Calculated properties

compound	space group	case	functional	result
SrFe<sub>2</sub>Al<sub>9</sub>	P6/mmm, #191	-	r2SCAN	mass density 3.46 g cm⁻³; energy relative to competing phases -4 meV/atom; energy of cohesion 3.87 eV per atom; total density of states (TDOS) at E<sub>F</sub> 0.39 per eV per atom
Cs<sub>2</sub>Hg<sub>5</sub>Br<sub>2</sub>Cl<sub>10</sub>	C2/m, #12	gap: HSE06	the Bethe-Salpeter equation (on r2SCAN's bands)	BSE binding energy of the lowest singlet exciton 0.594 eV; E(first bright exciton) − E(S<sub>1</sub>) 0.000 meV; total oscillator strength of the first bright excitonic transition 0.42 per nm³; oscillator strength of the first bright exciton along its strongest polarization direction 1.3 per nm³; singlet–triplet energy gap ΔE<sub>ST</sub> 445.0 meV